First-principles data

At the SOGGA level, rutile vanadium dioxide shows a calculated band gap of 0.00 eV. Experiment gives VO2 (P21/c) a band gap of 0.6 eV.